Calculated properties

Compound & System & Method & Remark & Quadrupole coupling C_Q of ²H [MHz] & Field-gradient asymmetry η \\
\hline
amorphous InGaZnO4 (cooled at 3 K/ps) & H atom (neighbours Zn at 1.58 Å (which has 3 O), Ga at 1.99 Å (4 O); nearest O at 2.45 and 2.46 Å) at an O vacancy holding one H (charge -1; as H on metal; the missing O was bonded to 1 Ga and 3 Zn; nearest metals Zn at 2.0 Å, Ga at 2.0 Å, In at 2.1 Å, Zn at 2.8 Å and Ga at 2.9 Å) & DFT (r2SCAN) & such values missed their lab check, which had only other elements; a learned potential made the glass; metals trap two of the electrons, and in HSE06 such forms are almost never as stable as charge +1 & 0.056 & 0.41 \\